First-principles data

hexagonal HfB2 (P6/mmm), interstitial oxygen (O_i), in 1 bar H2O + 1 bar H2, provided no compound precipitates | r2SCAN (remark: not checked against measurements) | log10 of the solubility in O atoms per host atom (100 °C): -59.1 | log10 of the solubility in O atoms per host atom (400 °C): -33.8 | log10 of the solubility in O atoms per host atom (800 °C): -22.0
cubic CoSi2 (Fm-3m), interstitial oxygen (O_i), in 1 bar H2O + 1 bar H2, provided no compound precipitates | r²SCAN+rVV10 on rescaled r²SCAN geometries (remark: not checked against measurements) | log10 of the solubility in O atoms per host atom (100 °C): -16.8 | log10 of the solubility in O atoms per host atom (400 °C): -9.7 | log10 of the solubility in O atoms per host atom (800 °C): -6.2
MoN (Pnma), interstitial O, O takes a site of N and pushes that atom out, under 1 bar each of H2O and H2, if no compound forms | RPBE on rescaled r²SCAN geometries (remark: not checked against measurements; the defect's cell may have distorted, which slightly raises its energy; the lowest interstitial has a host atom off its site, which may take a high barrier to reach; in the undisturbed crystal it would dissolve less, bind to vacancies much more strongly and perhaps move faster) | log10 of the solubility in O atoms per host atom (100 °C): -49.5 | log10 of the solubility in O atoms per host atom (400 °C): -28.3 | log10 of the solubility in O atoms per host atom (800 °C): -18.3
hexagonal TaSi2 (P6222), interstitial oxygen (O_i), P_O2 = 1 bar, solid solution only, compounds not considered | r2SCAN (remark: not checked against measurements) | log10 of the solubility in O atoms per host atom (100 °C): -4.0 | log10 of the solubility in O atoms per host atom (400 °C): -4.3 | log10 of the solubility in O atoms per host atom (800 °C): -4.3
hexagonal NbSi2 (P6222), interstitial oxygen (O_i), P_O2 = 1 bar, solid solution only, compounds not considered | r²SCAN+rVV10 on rescaled r²SCAN geometries (remark: not checked against measurements) | log10 of the solubility in O atoms per host atom (800 °C): -2.5